Computed values

| crystal | system | functional | remark | ¹⁷O C_Q [MHz] |
|---|---|---|---|---|
| amorphous InGaZnO4 cooled from the melt at 3 K/ps | O atom (bonded to 1 Ga and 3 Zn; 2.99 Å from the defect) at an O vacancy holding one H (charge -1; as H on metal; the missing O was bonded to 2 In and 1 Zn; nearest metals In at 1.8 Å, In at 1.8 Å, Zn at 2.0 Å, Ga at 3.0 Å and Ga at 3.4 Å) | HSE06 on r2SCAN geometries | such values missed their lab check; a learned potential made the glass; metals trap two of the electrons, and in HSE06 such forms are almost never as stable as charge +1 | 3.17 |